InGaZnO4 (amorphous), Ga atom (bonded to 4 O; 2.41 Å from the defect) at interstitial H (charge +1; as a hydroxyl; nearest metals Ga at 2.3 Å, Ga at 2.4 Å, Zn at 2.6 Å, Zn at 2.6 Å and Ga at 2.9 Å)
functional: HSE06 on r²SCAN geometries
remark: such values missed their lab check; a learned potential made the glass
⁷¹Ga quadrupolar coupling constant C_Q: 17.7 MHz